[r2SCAN] V12Cu3Ga4AlN4 (space group R3): E_hull (compound itself excluded from the hull) = -26 meV/atom, DOS at the Fermi level = 0.43 per eV per atom
[r2SCAN] Ag2HfIrO5 (space group P1): E_hull (compound itself excluded from the hull) = 50 meV/atom, DOS at the Fermi level = 0.15 per eV per atom